| formula | symmetry | case | method | remark | formation energy [eV] |
|---|---|---|---|---|---|
| NiAu4Ag | P4/mmm | neutral He interstitial, 24-atom cell, from the pure elements | r2SCAN+rVV10 | - | 3.7 |
| Au9 Pd1 Pt2 | P4/mmm | neutral gold vacancy (V_Au) (site 1 of 4), 24-atom supercell, elemental reference states | DFT (r2SCAN) | - | 0.9 |
| Mo5 Nb1 W2 | I4/mmm | neutral molybdenum vacancy (V_Mo) (next to 2 Mo, 2 Nb and 4 W), 32-atom supercell, elemental reference states | hybrid DFT (HSE06) | doubtful: it includes the strain energy of another functional's geometry | 4.1 |
| Nb2Pd9Bi | P4/mmm | neutral Nb vacancy, 24-atom cell, from the pure elements | hybrid DFT (HSE06) | doubtful: it includes the strain energy of another functional's geometry | 1.5 |
| Mg2STe | R3m | neutral S interstitial, 64-atom cell, from the pure elements | MACE-MPA-0 (machine-learned potential) | - | 0.4 |
| Ba1 Mg1 Pt2 Zn1 | I4̄m2 | neutral magnesium vacancy (V_Mg), 25-atom supercell, elemental reference states | hybrid DFT (HSE06) | doubtful: it includes the strain energy of another functional's geometry | 1.8 |
| Co1 Ge1 Ir1 Ti1 | I4̄m2 | neutral germanium-on-cobalt antisite (Ge_Co), 32-atom supercell, elemental reference states | hybrid DFT (HSE06) | doubtful: it includes the strain energy of another functional's geometry | 2.5 |
| Mg1 Rh6 W1 | P4/mmm | neutral carbon interstitial (Cᵢ), 32-atom supercell, elemental reference states | DFT-LDA | doubtful: it includes the strain energy of another functional's geometry | -0.7 |